A Ga atom (bonded to 4 O at 1.86 to 1.89 Å) in a-InGaZnO (In:Ga:Zn = 1:3:2) (quenched structure 7, no defects) was studied in LAK on r²SCAN geometries (remark: such values missed their lab check; a learned potential made the glass), where its NQCC C_Q for Ga-71 equals -11.7 MHz.